DFT results

PbGe2Se3 (P-3m1)
functional: PET-MAD-S 1.6 (machine-learned potential)
remark: without LO-TO splitting
highest optical phonon frequency at Γ: 184 1/cm

orthorhombic ordered BaSi1.5Ge0.5 (Imm2), uniaxial strain ∥ [010]: -1.5%
functional: PET-OMat-S (machine-learned potential)
total energy per atom referenced to zero strain: 1.082 meV per atom
uniaxial tensile stress (negative in compression): -0.920 GPa

ZrS2 (P21/c), +0.8% biaxial strain in the (010) plane
functional: DFT (PBEsol)
first-shell S bond distance (max.): 2.661 angstrom
lattice strain perpendicular to the (010) planes: -0.624 %

orthorhombic AlB2P3 (Cmcm), P = 2 GPa
functional: rSCAN
calculated bandgap energy: 0.2 eV

CaCu5-type Co5Y
functional: DFT-LDA
average DOS within approximately ±0.2 eV of the Fermi level: 1.758 states/eV per atom
near-EF spin polarization: -63.99 %
largest local spin magnetic moment μ_spin: 1.405 μB
measured: ordered moment 1.77 μB (CaCu5 type, for Co, 2c site, neutron diffraction)

monoclinic ordered MoSe0.25S1.75 (Cm)
functional: vdW-DF-cx
calculated bandgap energy: 0.7 eV

P3Se2S (P-3m1)
functional: DFT-LDA
enthalpy of formation: 0.2 eV atom⁻¹

tetragonal Al2CaHfO6 (P4/mmm)
functional: DFT (PBE)
single-crystal elastic constant C13: 109.8 GPa
single-crystal elastic constant C33: 357.1 GPa
single-crystal elastic constant C44: 135.0 GPa
Poisson's ratio from the Hill-averaged bulk and shear moduli: 0.227
vL (polycrystal): 7.780 km/s
transverse elastic wave velocity in the polycrystal: 4.624 km/s